First-principles data

crystal; system; theory; remark; relative energy of the final state (zero: separated neutral dangling bond and NH3 gas molecule) [eV]
threefold-coordinated Si atom bonded to two Si and one O, close to the SiO2/Si(001) interface; 1.2 Å into the Si from interface 1, total charge 0, reaction: Si• + NH3 → Si-NH2 + H; HSE06; "one path at one site in one model; the released atom ends up bonded, not free; an end point may not be fully relaxed; the path dips below its end; not checked against measurements"; -0.07
As dangling bond with one As, one Ga and one In back-bond near the Al2O3/As-terminated In0.5Ga0.5As(001) interface; 1.4 Å into the In0.5Ga0.5As from interface 2, the lower As-terminated (001) face of In0.5Ga0.5As against Al2O3, total charge 0, reaction: As• + NH3 → As-NH2 + H; LC-ωPBE; "one path at one site in one model; the bonds that change differ from those named; the released atom ends up bonded, not free; the products have a lower arrangement; not checked against measurements"; -0.51